Simulation summary

formula; case; method; remark; energy change on dissociation at 0 K [eV]
gas-phase dissociation SnH3(NHtBu)⁻ → SnH2(NHtBu)⁻ + H; -; ωB97M-V//ωB97X-D3(BJ); "not checked against measurements; the ion is at best metastable"; 0.89
the gas-phase dissociation Mo(CO)(PH3)⁺ → Mo(PH3) + CO⁺; -; ωB97M-V//ωB97X-D3(BJ); "not checked against measurements; a species has a lower, rearranged form"; 9.78
gas-phase reaction SbH2Br⁻ → SbHBr⁻ + H; -; ωB97M-V//ωB97X-D3(BJ); not checked against measurements; 2.09
fragmentation of gas-phase CuCl(C2H4)⁺ to C2H4⁺ and neutral CuCl; -; ωB97M-V//ωB97X-D3(BJ); "not checked against measurements; unsure, as CCSD(T) disagrees; the double hybrid and the other functionals disagree"; 2.36
gas-phase dissociation GaMe2(CH2tBu)⁺ → GaMe2 + CH2tBu⁺ (rearranged); -; ωB97M-V//ωB97X-D3(BJ); not checked against measurements; 1.47
gas-phase dissociation SeH(NEtMe)⁺ → SeH + NEtMe⁺ (rearranged); -; ωB97M-V//ωB97X-D3(BJ); "not checked against measurements; the ion is at best metastable"; -0.45
Mn(CO)3⁻(g) → Mn(CO)2⁻(g) + CO(g); -; ωB97M-V//ωB97X-D3(BJ); "not checked against measurements; a ground state's spin is unsure; spin-contaminated"; 1.28
gas-phase dissociation AlCpCl⁻ (rearranged) → AlCp + Cl⁻; -; ωB97M-V//ωB97X-D3(BJ); not checked against measurements; 1.00
InFBr⁺ → InBr⁺ + F (gas phase); -; ωB97M-V//ωB97X-D3(BJ); not checked against measurements; 3.68
the gas-phase dissociation PtCl(CO)⁻ → Pt(CO)⁻ + Cl; -; ωB97M-V//ωB97X-D3(BJ); "not checked against measurements; unsure, as CCSD(T) disagrees"; 5.66
gas-phase dissociation InMe(acac)⁺ → InMe + acac⁺ (rearranged); acac: acetylacetonato; ωB97M-V//ωB97X-D3(BJ); not checked against measurements; 4.91
gas-phase dissociation PhPO3H2⁺ → Ph + PO(OH)2⁺; parent molecule: phenylphosphonic acid; ωB97M-V//ωB97X-D3(BJ); not checked against measurements; 3.20